Calculations on the reaction O-H* + Ru(EtCp)2 → O-Ru(EtCp)* + EtCpH (Ru(EtCp)2 = bis(ethylcyclopentadienyl)ruthenium) on methylated amorphous SiO2 (a model of SiOCH), with 2.8 Si-CH3 and 1.4 OH per nm² (1.45 nm² cell, gas at 10 Pa) with transition-state theory on r2SCAN+rVV10 (remark: this method missed its lab check on sticking probabilities; a higher saddle may lie on the way; one patch of a glass that a learned potential made; the slab may have a lower form) yield an Arrhenius activation energy of the reaction from the adsorbed state at 250 °C of 1.89 eV, a log10(A / s⁻¹) for the reaction from the adsorbed state at 250 °C of 12.2, a common logarithm of the forward reaction rate coefficient (per second, from the adsorbed state) at 250 °C of -6.0, a log10 of the reverse rate constant in s⁻¹ at 250 °C of 6.0 and a log10 of the gross forward rate per site in s⁻¹ at 250 °C, not corrected for the reverse reaction of -12.1.

With transition-state theory on r2SCAN+rVV10, we obtain for the reaction N-H* + TiCl4 → N-TiCl3* + HCl at a full inhibitor layer of acetic acid (bound by AcOH + NH2* → C2H3O2* + NH3; 4.3 per nm²) on a-Si3N4 with 4.3 NH2/nm² and 4.3 NH/nm² (1.16 nm² cell, gas at 10 Pa) (remark: not checked against measurements; its edge-sharing tetrahedra may be unusually reactive; one patch of a glass that a learned potential made; the slab has a lower form; with estimated vibrations) an Arrhenius activation energy of the reaction from the adsorbed state at 250 °C of 1.32 eV, a log10(A / s⁻¹) for the reaction from the adsorbed state at 250 °C of 13.1, a common logarithm of the forward reaction rate coefficient (per second, from the adsorbed state) at 250 °C of 0.3, a log10 of the reverse rate constant in s⁻¹ at 250 °C of 9.0 and a log10 of the reactive sticking coefficient at 250 °C of -6.6.

Calculations on the reaction Ru(acac)2(CO)2 → Ru(acac)2(CO)* + CO* (Ru(acac)2(CO)2 = bis(acetylacetonato)dicarbonylruthenium) at a full inhibitor layer of aniline (bound by aniline → C6H6N* + ½ H2; 1.9 per nm²), less one molecule per cell, on bare Ru(0001) (1.57 nm² cell, gas at 10 Pa) with transition-state theory on rev-vdW-DF2//r2SCAN+rVV10 (remark: not checked against measurements; with estimated vibrations) yield an Arrhenius activation energy of the reaction from the adsorbed state at 250 °C of 0.15 eV, a common logarithm of the forward reaction rate coefficient (per second, from the adsorbed state) at 250 °C of 11.6, a log10 of the reverse rate constant in s⁻¹ at 250 °C of 6.3 and a log10 of the reactive sticking coefficient at 250 °C of 0.0.

With transition-state theory on r2SCAN+rVV10, we obtain for the reaction MoCl5 → MoCl4* + Cl* at a full inhibitor layer of 1-hexene (bound by BuCHCH2 → C6H11* + ½ H2; 3.4 per nm²) on W(110) (clean surface) (1.48 nm² cell, gas at 10 Pa) (remark: not checked against measurements; from a constrained structure, not a true saddle; the adsorbed precursor is ionized, so this holds only at about one per cell; the inhibitors move aside, over an unknown barrier; the rate leaves out the wait in a deeper state, so may be far too fast; the top may be a constrained point on the way into the layer; with estimated vibrations) an Arrhenius activation energy of the reaction from the adsorbed state at 400 °C of 0.76 eV, a log10(A / s⁻¹) for the reaction from the adsorbed state at 400 °C of 12.2 and a common logarithm of the forward reaction rate coefficient (per second, from the adsorbed state) at 400 °C of 6.4.

Calculations on the reaction Hf(NEtMe)4 → Hf(NEtMe)3* + NEtMe* (Hf(NEtMe)4 = tetrakis(ethylmethylamido)hafnium) on Al2O3 (amorphous, bare surface) (1.11 nm² cell, gas at 10 Pa) with transition-state theory on HSE06-D3(BJ)//r2SCAN+rVV10 (remark: r2SCAN+rVV10 missed its lab check on sticking probabilities; an unconfirmed saddle; crowded by its periodic images; includes a rearrangement of the surface; one patch of a glass that a learned potential made; with estimated vibrations) yield an Arrhenius activation energy of the reaction from the adsorbed state at 250 °C of 1.24 eV, a common logarithm of the forward reaction rate coefficient (per second, from the adsorbed state) at 250 °C of 2.5 and a log10 of the gross forward rate per site in s⁻¹ at 250 °C, not corrected for the reverse reaction of 2.5.

Calculations on the reaction Hf(OiPr)4 → C12H27HfO4* + H* (by C-H scission; Hf(OiPr)4 = tetraisopropoxohafnium) at a full inhibitor layer of aniline (bound by aniline → C6H6N* + ½ H2; 5.4 per nm²) on Cu(111) (clean surface) (1.48 nm² cell, gas at 10 Pa) with transition-state theory on r2SCAN+rVV10 (remark: not checked against measurements; a higher saddle may lie on the way; a surface atom is drawn up, over an unknown barrier; an unconfirmed saddle; the inhibitors move aside, over an unknown barrier; with estimated vibrations) yield an Arrhenius activation energy of the reaction from the adsorbed state at 250 °C of 2.62 eV, a log10(A / s⁻¹) for the reaction from the adsorbed state at 250 °C of 11.9, a common logarithm of the forward reaction rate coefficient (per second, from the adsorbed state) at 250 °C of -13.3, a log10 of the reverse rate constant in s⁻¹ at 250 °C of 7.8 and a log10 of the reactive sticking coefficient at 250 °C of -26.5.

Calculations on the reaction O-H* + HfI4 → O-HfI3* + HI at a full inhibitor layer of bis(dimethylamino)dimethylsilane (bound by SiMe2(NMe2)2 + H* → SiC4H12N* + C2H7N; 1.7 per nm²), less one molecule per cell, on amorphous HfO2 with 6.7 OH per nm² (1.19 nm² cell, gas at 10 Pa) with transition-state theory on optB88-vdW//r2SCAN+rVV10 (remark: not checked against measurements; from a constrained structure, not a true saddle; one patch of a glass that a learned potential made; the top may be a constrained point on the way into the layer; with estimated vibrations) yield an Arrhenius activation energy of the reaction from the adsorbed state at 250 °C of 0.35 eV, a common logarithm of the forward reaction rate coefficient (per second, from the adsorbed state) at 250 °C of 10.1 and a log10 of the reactive sticking coefficient at 250 °C of 0.0.

With transition-state theory on r2SCAN+rVV10, we obtain for the reaction Ru(EtCp)(dmpd) → Ru(dmpd)* + EtCp* (Ru(EtCp)(dmpd) = (2,4-dimethylpentadienyl)(ethylcyclopentadienyl)ruthenium) at a full inhibitor layer of acetylacetone (enol) (bound by Hacac → C5H7O2* + ½ H2; 3.4 per nm²) on bare TiN(100) (1.78 nm² cell, gas at 10 Pa) (remark: not checked against measurements; a surface atom is drawn up, over an unknown barrier; from a constrained structure, not a true saddle; its electronic state is in doubt; with estimated vibrations) an Arrhenius activation energy of the reaction from the adsorbed state at 250 °C of 5.28 eV, a log10(A / s⁻¹) for the reaction from the adsorbed state at 250 °C of 13.9, a common logarithm of the forward reaction rate coefficient (per second, from the adsorbed state) at 250 °C of -37.0 and a log10 of the reactive sticking coefficient at 250 °C of -51.1.